Calculated properties

compound  space group  method  result
ordered PbGe$_{0.5}$Si$_{0.5}$  C222  PET-MAD-S 1.6 (machine-learned potential)  min. optical phonon freq. at Γ (imag. as negative) 14.68 1/cm
ScPb$_2$BiO$_6$  Fm$\bar{3}$m  HSEsol  calculated direct band gap 3.260 eV